DFT results

[CHGNet 0.3.0 (machine-learned potential)] Ru5Pt3Ag2 (Cmmm), +1.5% [100] uniaxial strain: strain energy = 0.526 meV per atom, σ (uniaxial, tension positive) = 0.753 GPa
[DFT-LDA] ZrOS (P-4m2) (remark: doubtful): directionally averaged hole effective mass (harmonic mean) = 3.433 m_e
[DFT (PBE)] CoAlO3 (R-3): electron effective mass = 1.76 m_e
[GW (G0W0@PBE)] HfZrS4 (P-3m1), at 1 GPa: calculated bandgap = 1.4 eV
[PBE+U] Na3Fe2NiO6 (C2/m): total magnetic moment per atom = 0.9 μB/atom
[PET-MAD-S 1.6 (machine-learned potential)] K2TaBiO6 (P4/mmm): min. optical phonon freq. at Γ (imag. as negative) = -153.9 cm-1
[DFT-LDA] ZrSnS4, sheet, +1% in-plane biaxial strain: strain energy = 1.558 meV per atom, average in-plane stress σ_2D (+ tensile, − compressive) = 0.827 N/m
[DFT (PBEsol)] InGa2AlP4 (P-4m2), +1.5% [001] uniaxial strain: calculated smallest direct gap = 1.345 eV
[DFT-LDA] ZnCo3C (Pm-3m): total magnetic moment per atom = 0.1 μB/atom
[DFT (PBEsol)] Sb, sheet: unit-cell edge length a = 4.338 angstrom, cell length b = 4.660 angstrom, average nearest-neighbor distance = 2.826 angstrom, geometric thickness (center to center of the outermost atoms) = 2.802 angstrom
[rev-vdW-DF2] NbWMo2Se8 (P3m1), -3% (0001) biaxial strain, out-of-plane dimension fixed: average DOS within approximately ±0.4 eV of the Fermi level = 0.248 states/eV per atom
[AM05] InGa3PAs3 (Pm), -2.25% [010] uniaxial strain: V/N = 24 A^3/atom
[DFT (PBE)] Cu3CoN (R3m): average DOS within approximately ±0.2 eV of the Fermi level = 0.712 states/eV per atom, spin polarization near the Fermi level = -18.69 %, max. atomic spin moment m_s = 0.484 Bohr magnetons
[PET-OMat-S+D3(BJ) (machine-learned potential)] TiWO5 (C2): bulk modulus B_0 = 131 GPa
[SevenNet-0+D3(BJ) (machine-learned potential)] KBiSn2O6 (Amm2), -1% [010] uniaxial strain: strain energy = 0.773 meV per atom, σ (uniaxial, tension positive) = -1.789 GPa
[DFT (PBEsol)] Co2Pd3Si10 (I4/mmm): mass per unit volume = 5.551 g/cm3, average nearest-neighbor distance = 2.379 angstrom, unit-cell edge length a = 3.820 angstrom, unit-cell edge length c = 29.44 angstrom, average distance from the Pd site to its 8 nearest neighbors = 2.482 angstrom
[r2SCAN meta-GGA] WMoS2Te2 (P-6m2) (remark: doubtful: it includes the strain energy of another functional's geometry): ΔH_f = -0.4 eV atom⁻¹
[DFT (PBEsol)] CdI2-type PdTe2, +2% [1-100] uniaxial strain: strain averaged over the two transverse directions = -0.746 %
[GFN1-xTB (tight binding)] Al5P3As2 (I-4m2): min. optical phonon freq. at Γ (imag. as negative) = 63.73 cm-1
[DFT (PBE)] AgAlMo2O8 (P2), -1.5% (001) biaxial strain: unit-cell edge length a = 4.656 angstrom, cell length b = 5.733 angstrom, unit-cell edge length c = 5.065 angstrom, mass per unit volume = 5.585 g/cm3, average nearest-neighbor distance = 1.870 angstrom, shortest Ag–X distance (X in the first shell) = 2.199 angstrom
[DFT (PBE)] Sr2ZrTiO6 (Pmm2): ΔH_f = -3.2 eV atom⁻¹
[DFT-LDA] Al4Se3S (Cm), with the lattice vectors of Ga4Se3S: directionally averaged hole effective mass (harmonic mean) = 0.379 m_e
[r2SCAN meta-GGA] Mg10TlIn (C2), -3.6% (001) biaxial strain: calculated bandgap = 0.0 eV
[DFT (PBE)] SiSe2 (P3_121): ΔH_f = -0.3 eV atom⁻¹ [lab value: SiSe2 (phase not stated): formation enthalpy = -0.6136 eV/atom (single crystal, 298.15 K, fluorine combustion calorimetry)]
[DFT (PBEsol)] BAlN2 (P-4m2): static dielectric constant ε_0 = 10
[DFT (PBEsol)] Ba3Al2TiO8 (Cm), -1% (001) biaxial strain: unit-cell edge length a = 14.13 angstrom, cell length b = 3.787 angstrom, unit-cell edge length c = 7.943 angstrom, mass per unit volume = 5.248 g/cm3, average nearest-neighbor distance = 1.974 angstrom, shortest O–X distance (X in the first shell) = 1.760 angstrom
[r2SCAN meta-GGA] Pt2SiGe (Pmc2_1): average DOS within approximately ±0.2 eV of the Fermi level = 0.228 states/eV per atom
[DFT-LDA] Fe2CO (R-3m): total magnetic moment per atom = 0.9 μB/atom
[r2SCAN meta-GGA] Al3P2As (P3m1): V/N = 21 A^3/atom
[GFN1-xTB (tight binding)] B3P2As (I-4m2), +1% uniaxial strain along [100], other dimensions held: calculated bandgap = 1.7 eV
[revPBE] Y2InBN4 (Cm): electron effective mass = 0.40 m_e
[DFT (PBE)] Pb4SeTe3 (R-3m), -1.5% [11-20] uniaxial strain: strain energy = 1.158 meV per atom, σ (uniaxial, tension positive) = -0.714 GPa